Relaxed structures from a DFT study of the reaction O-H* + SiMe3(NHSiMe3) + MeNH2 → O-SiMe3* + SiMe3(NH2) + MeNH2 (first ligand exchange) on α-cristobalite SiO2(101) with 4.9 single silanols per nm²

They can include metastable forms, forms that only their symmetry keeps from distorting, and reference structures, such as a clean host or a free molecule. Many lattices were held, and may come from another functional. Learned potentials proposed many of the starting structures, and made any amorphous part.

A slab (7 C, 40 H, 2 N, 64 O and 34 Si atoms), relaxed in r2SCAN+rVV10 with the first 40 atoms held:
147
Lattice="12.8567 0 0 -2.0524 12.6918 0 0 0 27.5" pbc="T T F"
H 7.08 2.814 6
H 3.353 5.987 6
H -0.375 9.16 6
H 8.755 12.333 6
H 1.73 0.184 6.474
H 10.859 3.357 6.474
H 7.132 6.53 6.474
H 3.405 9.703 6.474
O 5.86 1.102 7.332
O 2.133 4.275 7.332
O 11.262 7.448 7.332
O 7.535 10.621 7.332
Si 6.589 2.542 7.355
Si 2.862 5.715 7.355
Si -0.866 8.888 7.355
Si 8.264 12.061 7.355
Si 2.254 0.294 7.843
O 9.266 0.518 7.774
Si 11.383 3.467 7.843
O 5.539 3.691 7.774
Si 7.656 6.64 7.843
O 1.812 6.864 7.774
Si 3.929 9.813 7.843
O 10.942 10.037 7.774
O 0 2.816 7.898
O 9.129 5.989 7.898
O 5.402 9.162 7.898
O 1.675 12.335 7.898
Si 5.232 0.017 8.345
O 2.383 1.84 8.29
Si 1.505 3.19 8.345
O 11.512 5.013 8.29
Si 10.634 6.363 8.345
O 7.785 8.186 8.29
Si 6.907 9.536 8.345
O 4.058 11.358 8.29
O 7.806 2.577 8.414
O 4.078 5.75 8.414
O 0.351 8.923 8.414
O 9.48 12.096 8.414
Si 1.641 8.062 8.843
Si 9.102 1.716 8.867
O 10.408 2.671 8.867
Si 5.379 4.901 8.864
O 6.689 5.845 8.864
O 2.952 9.009 8.869
Si 10.785 11.24 8.853
O -0.776 12.202 8.864
O 5.223 0.657 9.826
O 1.522 3.821 9.829
O 10.648 6.994 9.829
O 7.017 10.145 9.825
O 1.345 7.445 10.304
O 8.895 1.166 10.377
O 5.187 4.447 10.41
O 10.639 10.664 10.357
O 0.004 2.176 11.225
O 5.418 8.55 11.179
Si 6.254 9.943 11.224
Si 4.579 0.427 11.289
Si 0.817 3.578 11.252
O 9.213 5.298 11.251
Si 9.971 6.732 11.261
O 1.681 11.731 11.276
O 5.278 11.203 11.408
O 3.61 1.68 11.635
O -0.197 4.796 11.571
O 8.929 7.924 11.592
Si 1.859 7.67 11.817
Si 9.293 1.323 11.944
Si 11.065 10.896 11.904
Si 5.595 4.683 11.966
O 3.333 7.036 11.953
O 2.013 9.239 12.139
O 10.798 0.786 12.197
O 7.062 4.083 12.25
Si 4.799 7.595 12.337
O -0.332 10.316 12.26
O -1.734 12.465 12.278
O 5.748 0.393 12.395
Si 12.35 1.153 12.384
O 9.345 2.888 12.371
O 1.948 3.581 12.407
Si 8.636 4.332 12.431
O 5.681 6.237 12.447
O 11.12 6.779 12.4
O 7.368 9.885 12.413
Si 1.246 10.639 12.404
Si -0.418 5.902 12.734
Si 8.734 9.072 12.717
Si 4.965 12.107 12.739
Si 3.319 2.798 12.77
O 0.85 6.903 12.829
O 9.973 10.098 12.795
O 8.29 0.46 12.874
O 4.533 3.862 12.87
O 4.783 8.452 13.727
H 4.649 9.457 13.693
O -0.24 1.859 13.839
O 8.931 5.078 13.862
O 1.65 11.181 13.879
O 4.644 11.137 13.95
H 2.617 11.151 14.045
H 0.681 1.824 14.139
O -0.762 5.149 14.142
O 2.977 2.121 14.211
H -0.445 4.24 14.234
H 9.855 5.037 14.156
H 8.677 7.371 14.158
O 8.572 8.334 14.178
H 8.056 11.735 14.339
H 3.618 1.519 14.608
H 8.724 1.89 15.089
H 5.218 0.329 15.215
H 5.713 8.74 15.16
H 9.413 12.433 15.215
C 8.502 11.837 15.333
H 7.314 8.983 15.377
H 5.533 11.641 15.418
H 8.817 10.844 15.674
N 6.412 9.02 15.879
H 10.169 2.269 16.033
C 9.191 1.777 16.072
C 5.349 0.689 16.241
H 5.863 1.654 16.197
H 6.207 10.015 16.179
H 3.339 10.019 16.277
N 5.806 11.795 16.414
Si 7.32 12.662 16.519
H 4.362 0.844 16.69
H 6.667 7.082 16.663
H 8.574 2.317 16.798
C 6.412 8.08 17.019
Si 4.283 12.112 17.206
C 3.324 10.508 17.257
H 5.42 8.064 17.468
H 2.274 10.667 17.52
H 7.145 8.404 17.758
H 3.744 9.817 17.996
H 11.068 0.241 18.288
C 8.001 12.522 18.256
H 8.06 11.479 18.582
C 6.607 0.051 18.943
H 9.458 0.376 18.991
H 7.087 1.034 18.951
H 5.643 0.154 19.451
H 5.172 12.064 19.539

A slab (7 C, 40 H, 2 N, 64 O and 34 Si atoms), relaxed in r2SCAN+rVV10 with the first 40 atoms held:
147
Lattice="12.8567 0 0 -2.0524 12.6918 0 0 0 27.5" pbc="T T F"
H 7.08 2.814 6
H 3.353 5.987 6
H -0.375 9.16 6
H 8.755 12.333 6
H 1.73 0.184 6.474
H 10.859 3.357 6.474
H 7.132 6.53 6.474
H 3.405 9.703 6.474
O 5.86 1.102 7.332
O 2.133 4.275 7.332
O 11.262 7.448 7.332
O 7.535 10.621 7.332
Si 6.589 2.542 7.355
Si 2.862 5.715 7.355
Si -0.866 8.888 7.355
Si 8.264 12.061 7.355
Si 2.254 0.294 7.843
O 9.266 0.518 7.774
Si 11.383 3.467 7.843
O 5.539 3.691 7.774
Si 7.656 6.64 7.843
O 1.812 6.864 7.774
Si 3.929 9.813 7.843
O 10.942 10.037 7.774
O 0 2.816 7.898
O 9.129 5.989 7.898
O 5.402 9.162 7.898
O 1.675 12.335 7.898
Si 5.232 0.017 8.345
O 2.383 1.84 8.29
Si 1.505 3.19 8.345
O 11.512 5.013 8.29
Si 10.634 6.363 8.345
O 7.785 8.186 8.29
Si 6.907 9.536 8.345
O 4.058 11.358 8.29
O 7.806 2.577 8.414
O 4.078 5.75 8.414
O 0.351 8.923 8.414
O 9.48 12.096 8.414
Si 1.644 8.063 8.846
Si 9.104 1.718 8.861
O 10.409 2.672 8.867
Si 5.378 4.898 8.863
O 6.686 5.845 8.865
O 2.953 9.012 8.869
Si 10.785 11.239 8.853
O -0.775 12.201 8.864
O 5.241 0.662 9.822
O 1.526 3.825 9.827
O 10.646 6.999 9.827
O 6.975 10.146 9.831
O 1.367 7.468 10.321
O 8.902 1.163 10.367
O 5.185 4.403 10.395
O 10.635 10.665 10.358
O 0.017 2.18 11.228
O 9.192 5.324 11.247
O 5.428 8.54 11.241
O 1.717 11.7 11.245
Si 4.582 0.415 11.27
Si 0.826 3.585 11.253
Si 9.964 6.751 11.26
Si 6.254 9.939 11.255
O 5.264 11.186 11.481
O 3.576 1.64 11.603
O -0.188 4.8 11.574
O 8.937 7.952 11.591
Si 1.879 7.673 11.839
Si 9.321 1.347 11.923
Si 5.606 4.619 11.949
Si 11.067 10.896 11.904
O 3.346 7.031 11.986
O 10.812 0.778 12.183
O 7.077 4.018 12.22
O 2.03 9.238 12.198
O -0.321 10.317 12.239
O 9.404 2.912 12.334
O -1.714 12.467 12.272
O 5.738 0.41 12.392
Si 12.363 1.151 12.379
O 1.966 3.586 12.402
Si 8.64 4.33 12.413
O 5.693 6.17 12.415
O 11.12 6.779 12.394
Si 4.831 7.543 12.377
O 7.392 9.913 12.415
Si 1.253 10.642 12.392
Si 3.312 2.755 12.747
Si -0.418 5.909 12.733
Si 8.742 9.08 12.744
O 0.85 6.907 12.833
O 9.987 10.109 12.811
Si 4.978 12.164 12.759
O 8.296 0.52 12.86
O 4.551 3.788 12.859
O -0.239 1.848 13.841
O 4.878 8.293 13.818
H 4.785 9.27 13.841
O 8.908 5.055 13.857
O 1.626 11.258 13.855
H 2.588 11.245 14.038
O 4.673 11.289 14.046
H 0.687 1.831 14.132
H 9.836 5.07 14.139
O -0.762 5.154 14.141
O 2.963 2.031 14.169
H -0.446 4.246 14.23
H 8.58 7.376 14.165
O 8.599 8.343 14.193
H 7.905 11.759 14.269
H 3.42 1.205 14.368
H 8.139 1.647 15.17
H 9.232 12.448 15.203
H 5.349 0.368 15.346
H 5.31 11.467 15.328
C 8.339 11.817 15.271
H 8.664 10.813 15.562
H 7.2 8.754 15.689
H 5.668 8.325 15.924
H 9.618 2.192 15.955
H 3.084 9.872 16.032
C 8.715 1.588 16.097
C 5.28 0.479 16.432
N 6.447 8.8 16.376
N 5.664 11.5 16.398
H 5.975 10.472 16.511
Si 7.14 12.527 16.492
H 4.221 0.481 16.712
H 5.696 1.455 16.696
H 8.131 2.054 16.897
C 3.181 10.159 17.083
Si 4.111 11.759 17.264
H 7.089 7.042 17.445
H 2.171 10.245 17.495
C 6.844 8.1 17.6
H 3.687 9.344 17.609
H 7.722 8.589 18.03
H 10.886 0.164 18.239
C 7.845 12.386 18.214
H 6.039 8.156 18.337
H 7.977 11.338 18.501
H 9.281 0.178 18.975
C 4.422 12.135 19.063
H 6.939 0.423 19.205
H 5.06 11.384 19.536
H 3.468 12.146 19.601

A slab (7 C, 40 H, 2 N, 64 O and 34 Si atoms), relaxed in r2SCAN+rVV10 with the first 40 atoms held:
147
Lattice="12.8567 0 0 -2.0524 12.6918 0 0 0 27.5" pbc="T T F"
H 7.08 2.814 6
H 3.353 5.987 6
H -0.375 9.16 6
H 8.755 12.333 6
H 1.73 0.184 6.474
H 10.859 3.357 6.474
H 7.132 6.53 6.474
H 3.405 9.703 6.474
O 5.86 1.102 7.332
O 2.133 4.275 7.332
O 11.262 7.448 7.332
O 7.535 10.621 7.332
Si 6.589 2.542 7.355
Si 2.862 5.715 7.355
Si -0.866 8.888 7.355
Si 8.264 12.061 7.355
Si 2.254 0.294 7.843
O 9.266 0.518 7.774
Si 11.383 3.467 7.843
O 5.539 3.691 7.774
Si 7.656 6.64 7.843
O 1.812 6.864 7.774
Si 3.929 9.813 7.843
O 10.942 10.037 7.774
O 0 2.816 7.898
O 9.129 5.989 7.898
O 5.402 9.162 7.898
O 1.675 12.335 7.898
Si 5.232 0.017 8.345
O 2.383 1.84 8.29
Si 1.505 3.19 8.345
O 11.512 5.013 8.29
Si 10.634 6.363 8.345
O 7.785 8.186 8.29
Si 6.907 9.536 8.345
O 4.058 11.358 8.29
O 7.806 2.577 8.414
O 4.078 5.75 8.414
O 0.351 8.923 8.414
O 9.48 12.096 8.414
Si 1.644 8.064 8.847
Si 9.104 1.718 8.861
O 10.409 2.672 8.866
Si 5.378 4.898 8.863
O 6.686 5.845 8.865
O 2.953 9.012 8.869
Si 10.784 11.239 8.854
O -0.776 12.201 8.864
O 5.241 0.662 9.822
O 1.524 3.824 9.827
O 10.648 6.998 9.826
O 6.977 10.146 9.83
O 1.368 7.47 10.322
O 8.902 1.165 10.369
O 5.183 4.404 10.394
O 10.632 10.665 10.358
O 0.02 2.175 11.229
O 9.197 5.319 11.245
O 5.432 8.539 11.239
O 1.719 11.697 11.243
Si 4.584 0.412 11.27
Si 0.826 3.582 11.254
Si 9.967 6.748 11.26
Si 6.257 9.938 11.254
O 5.269 11.187 11.478
O 3.577 1.637 11.606
O -0.189 4.795 11.576
O 8.937 7.947 11.59
Si 1.881 7.672 11.84
Si 9.321 1.346 11.926
Si 5.605 4.62 11.948
Si 11.067 10.891 11.903
O 3.349 7.032 11.985
O 10.813 0.778 12.185
O 7.078 4.017 12.213
O 2.03 9.237 12.204
O -0.32 10.314 12.234
O 9.404 2.911 12.34
O -1.717 12.462 12.275
O 5.739 0.406 12.392
Si 12.364 1.148 12.381
O 1.967 3.584 12.401
Si 8.64 4.329 12.411
O 5.695 6.17 12.416
O 11.122 6.778 12.394
Si 4.834 7.544 12.377
O 7.396 9.912 12.412
Si 1.252 10.641 12.391
Si 3.314 2.754 12.747
Si -0.416 5.907 12.734
Si 8.742 9.074 12.742
O 0.854 6.902 12.832
O 9.99 10.1 12.811
Si 4.981 12.161 12.76
O 8.297 0.519 12.863
O 4.552 3.787 12.857
O -0.237 1.845 13.843
O 4.881 8.295 13.817
H 4.79 9.272 13.842
O 8.902 5.059 13.854
O 1.62 11.263 13.854
H 2.581 11.246 14.041
O 4.68 11.283 14.045
H 0.69 1.832 14.13
H 9.828 5.067 14.144
O -0.761 5.155 14.143
O 2.963 2.031 14.17
H -0.442 4.248 14.236
H 8.583 7.367 14.159
O 8.592 8.334 14.19
H 7.933 11.747 14.255
H 3.413 1.2 14.367
H 8.231 1.658 15.198
H 9.275 12.398 15.195
H 5.341 0.377 15.349
H 5.337 11.465 15.323
C 8.372 11.782 15.255
H 8.68 10.769 15.53
H 7.158 8.73 15.651
H 9.723 2.153 15.994
H 5.644 8.301 15.984
H 3.103 9.903 16.02
C 8.804 1.571 16.125
C 5.344 0.52 16.434
N 6.443 8.792 16.376
N 5.695 11.495 16.389
H 5.99 10.461 16.5
Si 7.189 12.494 16.492
H 5.831 1.477 16.642
H 4.307 0.593 16.778
H 8.231 2.038 16.932
C 3.187 10.197 17.07
Si 4.147 11.778 17.256
H 7.154 7.076 17.469
H 2.173 10.304 17.465
C 6.913 8.138 17.599
H 3.67 9.376 17.61
H 7.813 8.643 17.958
H 10.949 0.059 18.239
C 7.895 12.309 18.209
H 6.152 8.219 18.38
H 7.999 11.253 18.481
H 9.347 0.105 18.979
C 4.466 12.143 19.056
H 7.007 0.418 19.202
H 5.085 11.375 19.527
H 3.512 12.175 19.593

A slab (7 C, 40 H, 2 N, 64 O and 34 Si atoms), relaxed in r2SCAN+rVV10 with the first 40 atoms held:
147
Lattice="12.8567 0 0 -2.0524 12.6918 0 0 0 27.5" pbc="T T F"
H 7.08 2.814 6
H 3.353 5.987 6
H -0.375 9.16 6
H 8.755 12.333 6
H 1.73 0.184 6.474
H 10.859 3.357 6.474
H 7.132 6.53 6.474
H 3.405 9.703 6.474
O 5.86 1.102 7.332
O 2.133 4.275 7.332
O 11.262 7.448 7.332
O 7.535 10.621 7.332
Si 6.589 2.542 7.355
Si 2.862 5.715 7.355
Si -0.866 8.888 7.355
Si 8.264 12.061 7.355
Si 2.254 0.294 7.843
O 9.266 0.518 7.774
Si 11.383 3.467 7.843
O 5.539 3.691 7.774
Si 7.656 6.64 7.843
O 1.812 6.864 7.774
Si 3.929 9.813 7.843
O 10.942 10.037 7.774
O 0 2.816 7.898
O 9.129 5.989 7.898
O 5.402 9.162 7.898
O 1.675 12.335 7.898
Si 5.232 0.017 8.345
O 2.383 1.84 8.29
Si 1.505 3.19 8.345
O 11.512 5.013 8.29
Si 10.634 6.363 8.345
O 7.785 8.186 8.29
Si 6.907 9.536 8.345
O 4.058 11.358 8.29
O 7.806 2.577 8.414
O 4.078 5.75 8.414
O 0.351 8.923 8.414
O 9.48 12.096 8.414
Si 1.646 8.065 8.85
Si 10.779 11.24 8.846
Si 9.106 1.717 8.862
O 10.409 2.673 8.867
Si 5.379 4.896 8.858
O 6.685 5.846 8.866
O 2.954 9.015 8.868
O -0.773 12.194 8.867
O 5.227 0.646 9.833
O 1.531 3.828 9.824
O 10.665 6.999 9.824
O 6.981 10.144 9.835
O 1.398 7.49 10.338
O 10.561 10.662 10.334
O 8.921 1.159 10.372
O 5.189 4.373 10.378
O 0.09 2.126 11.22
O 9.249 5.279 11.226
O 5.467 8.511 11.237
Si 4.611 0.386 11.302
Si 0.857 3.554 11.257
Si 9.997 6.718 11.258
Si 6.29 9.91 11.269
O 1.765 11.662 11.288
O 5.293 11.142 11.54
O -0.18 4.745 11.598
O 8.941 7.895 11.59
O 3.601 1.596 11.678
Si 9.378 1.326 11.92
Si 5.654 4.576 11.919
Si 1.914 7.657 11.862
Si 11.067 10.841 11.858
O 3.388 7.022 12.002
O -0.32 10.211 12.041
O 10.87 0.748 12.16
O 7.127 3.965 12.154
O 9.465 2.886 12.348
O 2.054 9.213 12.284
O -1.675 12.399 12.274
O 5.798 0.391 12.391
Si 12.426 1.101 12.372
O 2.011 3.577 12.388
Si 8.681 4.295 12.391
O 5.754 6.128 12.373
O 11.154 6.755 12.388
Si 4.891 7.495 12.366
O 7.43 9.876 12.43
Si 1.21 10.593 12.378
Si -0.393 5.875 12.743
Si 8.774 9.02 12.747
Si 3.35 2.759 12.779
O 0.889 6.857 12.83
O 10.025 10.04 12.797
Si 5.033 12.165 12.783
O 8.367 0.497 12.873
O 4.613 3.763 12.853
O -0.179 1.804 13.828
O 8.906 5.039 13.832
O 5.01 8.204 13.825
H 4.866 9.167 13.875
O 1.324 11.225 13.869
H 0.738 1.773 14.144
H 8.583 7.315 14.145
O 4.785 11.307 14.098
O 2.975 2.143 14.239
H 9.821 5.035 14.155
O -0.748 5.146 14.159
O 8.647 8.281 14.192
H -0.409 4.25 14.28
H 2.127 11.011 14.361
H 9.078 11.899 14.425
H 3.63 1.594 14.686
H 5.099 0.408 14.923
H 6.674 11.029 14.904
H 6.603 1.262 15.188
H 9.248 1.502 15.244
H 3.217 9.561 15.194
C 9.294 11.714 15.481
H 9.539 10.653 15.587
C 5.899 0.564 15.654
H 10.186 12.293 15.735
H 6.061 8.086 15.816
N 6.493 11.173 15.9
Si 4.635 11.569 16.017
C 3.485 10.071 16.122
H 7.625 8.239 16.188
C 9.468 1.295 16.296
H 6.578 10.179 16.299
N 6.691 8.442 16.534
Si 7.848 12.196 16.537
H 5.497 1.038 16.553
H 10.322 1.918 16.581
H 2.561 10.386 16.623
H 3.926 9.316 16.782
H 8.607 1.611 16.891
H 6.555 6.696 17.789
C 6.446 7.786 17.82
C 4.78 11.789 17.934
H 7.364 0.007 18.235
H 5.434 8.017 18.159
C 8.18 11.747 18.31
H 8.283 10.663 18.421
H 5.267 10.942 18.435
H 3.771 11.871 18.355
H 7.139 8.177 18.568
H 9.131 12.196 18.618
H 7.407 12.085 19

A slab (7 C, 40 H, 2 N, 64 O and 34 Si atoms), relaxed in r2SCAN+rVV10 with the first 40 atoms held:
147
Lattice="12.8567 0 0 -2.0524 12.6918 0 0 0 27.5" pbc="T T F"
H 7.08 2.814 6
H 3.353 5.987 6
H -0.375 9.16 6
H 8.755 12.333 6
H 1.73 0.184 6.474
H 10.859 3.357 6.474
H 7.132 6.53 6.474
H 3.405 9.703 6.474
O 5.86 1.102 7.332
O 2.133 4.275 7.332
O 11.262 7.448 7.332
O 7.535 10.621 7.332
Si 6.589 2.542 7.355
Si 2.862 5.715 7.355
Si -0.866 8.888 7.355
Si 8.264 12.061 7.355
Si 2.254 0.294 7.843
O 9.266 0.518 7.774
Si 11.383 3.467 7.843
O 5.539 3.691 7.774
Si 7.656 6.64 7.843
O 1.812 6.864 7.774
Si 3.929 9.813 7.843
O 10.942 10.037 7.774
O 0 2.816 7.898
O 9.129 5.989 7.898
O 5.402 9.162 7.898
O 1.675 12.335 7.898
Si 5.232 0.017 8.345
O 2.383 1.84 8.29
Si 1.505 3.19 8.345
O 11.512 5.013 8.29
Si 10.634 6.363 8.345
O 7.785 8.186 8.29
Si 6.907 9.536 8.345
O 4.058 11.358 8.29
O 7.806 2.577 8.414
O 4.078 5.75 8.414
O 0.351 8.923 8.414
O 9.48 12.096 8.414
Si 10.778 11.24 8.845
Si 9.106 1.717 8.862
O 10.409 2.674 8.867
Si 5.379 4.896 8.858
O 6.685 5.847 8.866
Si 1.646 8.066 8.851
O 2.955 9.015 8.868
O -0.773 12.192 8.868
O 5.226 0.641 9.835
O 1.534 3.829 9.824
O 10.665 7.001 9.824
O 6.984 10.145 9.833
O 1.404 7.497 10.344
O 10.546 10.661 10.331
O 8.925 1.159 10.372
O 5.189 4.37 10.376
O 0.101 2.119 11.217
O 9.253 5.278 11.222
O 5.471 8.514 11.237
Si 4.616 0.385 11.308
Si 0.864 3.55 11.258
Si 10 6.718 11.259
Si 6.295 9.912 11.268
O 1.768 11.662 11.304
O 5.3 11.146 11.536
O -0.176 4.738 11.6
O 8.944 7.892 11.599
O 3.607 1.596 11.683
Si 9.387 1.327 11.919
Si 5.659 4.573 11.916
Si 1.917 7.658 11.869
Si 11.067 10.834 11.85
O 3.394 7.029 12.009
O -0.32 10.197 12.002
O 7.133 3.96 12.147
O 10.879 0.748 12.157
O 9.474 2.887 12.346
O 2.05 9.211 12.31
O -1.667 12.391 12.27
O 5.808 0.394 12.391
Si 12.438 1.095 12.369
O 2.017 3.574 12.389
Si 8.686 4.294 12.387
O 5.762 6.125 12.364
O 11.16 6.751 12.386
Si 4.902 7.493 12.365
O 7.436 9.88 12.428
Si 1.199 10.588 12.379
Si -0.389 5.869 12.743
Si 3.357 2.759 12.783
O 0.894 6.849 12.832
Si 8.777 9.021 12.752
O 10.032 10.037 12.8
Si 5.043 12.168 12.779
O 8.376 0.5 12.872
O 4.62 3.765 12.854
O -0.165 1.798 13.824
O 8.905 5.04 13.828
O 5.035 8.194 13.828
H 4.885 9.155 13.882
O 1.277 11.232 13.868
H 0.751 1.764 14.142
O 4.806 11.302 14.091
O 2.989 2.145 14.245
H 9.819 5.041 14.152
O -0.746 5.143 14.16
H 8.568 7.327 14.158
O 8.643 8.291 14.201
H -0.407 4.248 14.284
H 9.012 11.947 14.414
H 1.952 10.882 14.461
H 3.655 1.614 14.698
H 5.032 0.323 14.905
H 6.673 10.961 14.919
H 3.166 9.551 15.093
H 6.505 1.231 15.196
H 9.136 1.487 15.28
C 9.252 11.763 15.466
C 5.822 0.501 15.644
H 9.541 10.711 15.56
H 10.124 12.376 15.709
H 6.131 8.033 15.82
N 6.473 11.124 15.908
C 3.462 10.006 16.043
Si 4.6 11.518 15.977
C 9.363 1.271 16.328
H 7.663 8.2 16.309
H 6.563 10.146 16.331
H 5.398 0.945 16.549
Si 7.801 12.183 16.542
H 10.197 1.916 16.624
N 6.704 8.393 16.583
H 3.935 9.21 16.628
H 2.559 10.275 16.604
H 8.494 1.547 16.929
H 6.502 6.646 17.831
C 6.369 7.734 17.848
C 4.718 11.704 17.903
H 5.329 7.946 18.103
H 5.244 12.61 18.226
C 8.15 11.724 18.31
H 3.704 11.778 18.313
H 8.315 10.646 18.402
H 5.201 10.851 18.395
H 6.991 8.143 18.648
H 9.068 12.222 18.638
H 7.349 12.003 18.996

A slab (7 C, 40 H, 2 N, 64 O and 34 Si atoms), relaxed in r2SCAN+rVV10 with the first 40 atoms held:
147
Lattice="12.8567 0 0 -2.0524 12.6918 0 0 0 27.5" pbc="T T F"
H 7.08 2.814 6
H 3.353 5.987 6
H -0.375 9.16 6
H 8.755 12.333 6
H 1.73 0.184 6.474
H 10.859 3.357 6.474
H 7.132 6.53 6.474
H 3.405 9.703 6.474
O 5.86 1.102 7.332
O 2.133 4.275 7.332
O 11.262 7.448 7.332
O 7.535 10.621 7.332
Si 6.589 2.542 7.355
Si 2.862 5.715 7.355
Si -0.866 8.888 7.355
Si 8.264 12.061 7.355
Si 2.254 0.295 7.843
O 9.267 0.518 7.773
Si 11.383 3.467 7.843
O 5.539 3.691 7.773
Si 7.656 6.64 7.843
O 1.812 6.864 7.773
Si 3.929 9.813 7.843
O 10.941 10.037 7.773
O 0 2.816 7.898
O 9.129 5.989 7.898
O 5.402 9.162 7.898
O 1.675 12.335 7.898
Si 5.232 0.017 8.345
O 2.383 1.84 8.29
Si 1.505 3.19 8.345
O 11.512 5.013 8.29
Si 10.634 6.363 8.345
O 7.785 8.186 8.29
Si 6.907 9.536 8.345
O 4.058 11.358 8.29
O 7.806 2.577 8.414
O 4.078 5.75 8.414
O 0.351 8.923 8.414
O 9.481 12.096 8.414
Si 1.644 8.062 8.843
Si 9.107 1.719 8.857
O 10.408 2.676 8.865
Si 5.377 4.895 8.858
O 6.682 5.848 8.865
O 2.952 9.014 8.869
Si 10.786 11.239 8.854
O -0.774 12.199 8.864
O 5.223 0.662 9.828
O 1.532 3.851 9.809
O 10.655 7.005 9.824
O 6.937 10.158 9.834
O 1.377 7.44 10.307
O 8.934 1.151 10.363
O 5.185 4.357 10.371
O 10.641 10.658 10.357
O 0.093 2.158 11.205
Si 0.862 3.586 11.244
O 9.226 5.322 11.243
Si 4.587 0.418 11.292
Si 10.001 6.746 11.27
O 5.472 8.509 11.266
Si 6.275 9.917 11.283
O 1.768 11.678 11.271
O -0.183 4.772 11.576
O 8.975 7.945 11.621
O 5.258 11.125 11.61
O 3.571 1.613 11.676
Si 1.921 7.623 11.814
Si 9.408 1.347 11.902
Si 5.654 4.552 11.912
O 3.393 6.978 11.938
Si -1.744 10.88 11.894
O 7.131 3.944 12.135
O 10.892 0.765 12.159
O 2.091 9.191 12.159
O -0.279 10.265 12.195
O 9.489 2.91 12.306
O -1.638 12.448 12.26
O 5.779 0.429 12.384
Si 12.446 1.139 12.369
O 2.022 3.629 12.36
Si 8.678 4.303 12.388
O 5.77 6.107 12.353
O 11.165 6.773 12.393
Si 4.882 7.454 12.352
O 7.444 9.923 12.407
Si 1.293 10.582 12.373
Si -0.384 5.885 12.737
O 8.384 0.517 12.842
Si 3.323 2.767 12.8
O 0.902 6.867 12.82
Si 8.789 9.084 12.757
O 10.033 10.114 12.823
Si 5.029 12.24 12.774
O 4.616 3.748 12.855
O -0.154 1.849 13.816
O 8.889 5.018 13.842
O 4.956 8.111 13.84
H 4.587 8.997 13.942
O 1.65 11.127 13.864
H 0.769 1.825 14.126
O -0.728 5.149 14.15
H 2.602 11.149 14.063
O 2.904 2.17 14.233
H 9.804 5.037 14.161
O 8.606 8.411 14.227
O 4.679 11.523 14.179
H 6.327 2.565 14.348
H -0.394 4.25 14.265
H 8.492 7.452 14.252
H 8.001 11.656 14.488
H 5.463 11.086 14.757
H 3.516 1.683 14.865
H -0.264 12.123 15.049
H 7.515 1.475 15.07
H 6.894 9.595 15.096
H 4.9 0.202 15.342
C 6.848 2.317 15.277
H 7.476 3.176 15.536
N 6.61 10.475 15.527
C 7.751 11.409 15.521
N 4.454 0.813 16.029
H 8.64 10.996 16.007
H 7.464 12.335 16.023
H 1.111 0.69 16.101
C -0.396 12.434 16.087
H 4.198 3.897 16.448
H 2.124 10.342 16.435
H 6.343 10.253 16.481
H -1.027 11.688 16.584
Si 5.669 1.924 16.66
Si 1.232 12.591 16.983
C 4.825 3.48 17.242
C 1.95 10.907 17.356
H 5.575 4.234 17.5
H 7.143 0.224 17.681
H 2.902 10.995 17.889
C 6.66 1.138 18.043
H 1.272 10.313 17.978
H 4.198 3.324 18.122
H 2.458 1.778 18.385
H 7.452 1.814 18.383
C 2.927 0.809 18.577
H 6.058 0.872 18.916
H 2.213 0.213 19.156
H 3.803 0.973 19.209
